{"compound": "Li2AlB2", "space_group": "R-3m", "method": "PBE", "magnetic moment [μB/atom]": 0.00}
{"compound": "TlCuI2", "space_group": "I-4m2", "method": "r²SCAN+rVV10", "magnetic moment [μB/atom]": 0.00}
{"compound": "ThPtCd", "space_group": "Pnma", "method": "r2SCAN", "magnetic moment [μB/atom]": 0.00}
{"compound": "TbTe", "space_group": "Fm-3m", "method": "PBE", "remark": "4f moments left out", "magnetic moment [μB/atom]": 0.00}
{"compound": "CuAl", "space_group": "Pm-3m", "method": "r2SCAN", "magnetic moment [μB/atom]": 0.00}
{"compound": "Li2H", "space_group": "P-3m1", "method": "rev-vdW-DF2", "magnetic moment [μB/atom]": 0.00}
{"compound": "Li4WO5", "space_group": "P-1", "method": "HSE06", "magnetic moment [μB/atom]": 0.00}
{"compound": "La4As3Te", "space_group": "Pm-3m", "method": "r2SCAN", "magnetic moment [μB/atom]": 0.00}
{"compound": "HgXe3", "space_group": "P63/mmc", "method": "r²SCAN+D4", "magnetic moment [μB/atom]": 0.00}
{"compound": "Zr2B", "space_group": "P-3m1", "method": "PBEsol", "magnetic moment [μB/atom]": 0.00}
{"compound": "Zn(OH)F", "space_group": "Pmn21", "method": "r2SCAN", "magnetic moment [μB/atom]": 0.00}
{"compound": "B2 IrAl", "space_group": "Pm-3m", "method": "r2SCAN", "magnetic moment [μB/atom]": 0.00}
{"compound": "PbSn2GeS4", "space_group": "Cm", "method": "r2SCAN", "magnetic moment [μB/atom]": 0.00}
{"compound": "Ba2BiScO5", "space_group": "I4mm", "method": "r²SCAN+rVV10", "magnetic moment [μB/atom]": 0.00}
{"compound": "Li5NpO6", "space_group": "P3112", "method": "r2SCAN", "magnetic moment [μB/atom]": 0.00}
{"compound": "SrRhIO6", "space_group": "P312", "method": "r²SCAN+rVV10", "magnetic moment [μB/atom]": 0.00}